Calculated properties

According to rev-vdW-DF2 on r²SCAN+rVV10 geometries, the reaction Si-H + CH3OH → Si-OCH3 + H2 of one molecule with one Si-H bond in hydrogenated amorphous silicon carbide (SiC:H) with 42% H (modelled as Si40C44H60) (at one 1.48 Å bond picked as typical, with the attacked Si bonded to 1 H, 1 C and 2 Si, and the leaving H to 1 Si) (remark: barely checked against measurements; the glass is a bond-switching model; probably about 0.2 eV too low, to judge by coupled cluster on molecules) has a transition-state energy (relative to the free gas and the empty glass) of 2.54 eV and an activation barrier (from the molecule's lowest state beside the bond) of 2.35 eV.
According to r²SCAN on r²SCAN+rVV10 geometries, the reaction Se-Se + HCl → Se-Cl + H-Se of one molecule with one Se-Se bond in GeSe2 in the amorphous state (at one 2.44 Å bond picked as typical, with the attacked Se bonded to 1 Ge and 1 Se, and the leaving Se to 1 Ge and 1 Se at an angle of 93° to the bond) (remark: barely checked against measurements; a learned potential made the glass; other bonds change too; probably about 0.2 eV too low, to judge by coupled cluster on molecules; the gap nearly closes, so one determinant may be unreliable) has a transition-state energy (relative to the free gas and the empty glass) of 1.92 eV and an activation barrier (from the molecule's lowest state beside the bond) of 2.15 eV.
According to rev-vdW-DF2 on r²SCAN+rVV10 geometries, the reaction Al-O + H2 → Al-H + H-O of one molecule with one Al-O bond in amorphous Al2SiO5 (mean over 3 typical bonds) (remark: barely checked against measurements; a learned potential made the glass; probably about 0.2 eV too low, to judge by coupled cluster on molecules; the search is unsure in glasses with a metal; many such bonds gave no path; at some sites the attacked bond doesn't fully break; at some sites a higher saddle may lie on the way) has a transition-state energy (relative to the free gas and the empty glass) of 2.62 eV.
According to rev-vdW-DF2 on r²SCAN+rVV10 geometries, the reaction Si-C + HCl → Si-Cl + H-C of one molecule with one Si-C bond in a-SiCN:H with 21 at.% H (modeled as Si46N32C26H28) (at one 1.96 Å bond picked for a low transition state and as typical, with the attacked Si bonded to 2 N and 2 C, and the leaving C to 1 H and 3 Si at angles of 106°, 114° and 120° to the bond) (remark: barely checked against measurements; the glass is a bond-switching model; this glass's gap and easiest reactions may be those of defects; probably about 0.2 eV too low, to judge by coupled cluster on molecules) has a transition-state energy (relative to the free gas and the empty glass) of 0.47 eV and an activation barrier (from the molecule's lowest state beside the bond) of 1.04 eV.
At the r²SCAN+rVV10 level, the reaction Sn-O + NH3 → Sn-NH2 + H-O of one molecule with one Sn-O bond in SnO2 in the amorphous state (mean over 3 typical bonds) (remark: barely checked against measurements; a learned potential made the glass; probably about 0.2 eV too low, to judge by coupled cluster on molecules; the search is unsure in glasses with a metal; at some sites the attacked bond doesn't fully break; at some sites it includes a lasting rearrangement of the glass) shows a transition-state energy (relative to the free gas and the empty glass) of 2.75 eV.
At the r²SCAN on r²SCAN+rVV10 geometries level, the reaction Al-O + H2 → Al-H + H-O of one molecule with one Al-O bond in LaAlO3 in the amorphous state (mean over 3 typical bonds) (remark: barely checked against measurements; a learned potential made the glass; probably about 0.2 eV too low, to judge by coupled cluster on molecules; the search is unsure in glasses with a metal; many such bonds gave no path; at some sites the attacked bond doesn't fully break) shows a transition-state energy (relative to the free gas and the empty glass) of 2.37 eV.
According to r²SCAN+rVV10, the reaction TiCl4 → TiCl3* + Cl* (dissociative adsorption) on Ti(0001) surface, no adsorbates or surface termination groups (1.19 nm² cell) (remark: this method missed its lab check on barriers; other bonds change too; r2SCAN+rVV10's magnetism here may be an artefact) has a transition-state energy (relative to the separated reactants) of -5.24 eV and a reverse barrier of 0.35 eV.
According to rev-vdW-DF2 on r²SCAN+rVV10 geometries, the reaction Ge-Se + H2 → Ge-H + H-Se of one molecule with one Ge-Se bond in GeSe in the amorphous state (mean over 3 typical bonds) (remark: barely checked against measurements; a learned potential made the glass; probably about 0.2 eV too low, to judge by coupled cluster on molecules; many such bonds gave no path; at some sites the attacked bond doesn't fully break; at some sites it includes a lasting rearrangement of the glass) has a transition-state energy (relative to the free gas and the empty glass) of 1.77 eV.